According to ωB97M-V//ωB97X-D3(BJ), the gas-phase ligand exchange CoCl2 + (CH3)2NNH2 → Co(CH3N(CH3)NH)Cl + HCl (remark: this method missed its lab check on transition metals' reaction enthalpies) has a reaction enthalpy at 298 K of 62.7 kJ/mol, a Gibbs energy of reaction at 100 °C and 1 bar of 62.8 kJ/mol, a Gibbs energy of reaction at 200 °C and 1 bar of 62.7 kJ/mol, a Gibbs energy of reaction at 300 °C and 1 bar of 62.5 kJ/mol and a Gibbs energy of reaction at 400 °C and 1 bar of 62.2 kJ/mol.